DFT results

r2SCAN gives the (100) face of AgCuAl (space group Imm2) (thickness t = 4.5 Å) a mean nearest-neighbour distance of 2.567 Å, a film thickness (nucleus to nucleus) of 3.164 Å and a minimum atomic pair distance r_min of 2.489 Å.
PBEsol gives the (11-20) face of MgBi (space group P-6m2) (thickness t = 9.1 Å) a mean nearest-neighbour distance of 3.007 Å, a film thickness (nucleus to nucleus) of 6.798 Å and a minimum atomic pair distance r_min of 2.957 Å.
PBE predicts that the (010) surface of Pt2AgCu4Al3 (space group Cm) (6.3 Å film) has a mean nearest-neighbour distance of 2.510 Å, a film thickness (nucleus to nucleus) of 4.542 Å and a minimum atomic pair distance r_min of 2.449 Å.
PBEsol predicts that a thin film exposing the (100) face of TiIrO4 (thickness ≈ 10 Å, indexed as {110} in the underlying tetragonal cell, Se substituted for the outermost O) has a mean nearest-neighbour distance of 2.016 Å, a vertical height h between the lowest and highest atoms of 10.48 Å and a d_NN between a substituted site and the rest of the film of 2.592 Å.
PBEsol gives the (0001) face of Li2AgP (space group P63/mmc) (thickness t = 19.0 Å) a mean nearest-neighbour distance of 2.498 Å, a film thickness (nucleus to nucleus) of 17.60 Å and a minimum atomic pair distance r_min of 2.471 Å.
PBE gives the (100) face of Ag2PAs2Br (space group Pmn21) (thickness t = 5.6 Å) (remark: doubtful: the cells may differ in a second way, such as a distortion that only some of them made, so their differences needn't come from the stated change) a mean nearest-neighbour distance of 2.433 Å, a film thickness (nucleus to nucleus) of 4.386 Å and a minimum atomic pair distance r_min of 2.214 Å.
PBEsol predicts that the (010) face of Y2Al3SnSi (space group Cm) (thickness t = 4.1 Å) has a mean nearest-neighbour distance of 2.712 Å, a film thickness (nucleus to nucleus) of 3.460 Å and a minimum atomic pair distance r_min of 2.538 Å.
r2SCAN predicts that the (100) face of KCdSb (space group P4/nmm) (thickness t = 19.2 Å) has a mean nearest-neighbour distance of 3.125 Å, a film thickness (nucleus to nucleus) of 17.13 Å and a minimum atomic pair distance r_min of 2.806 Å.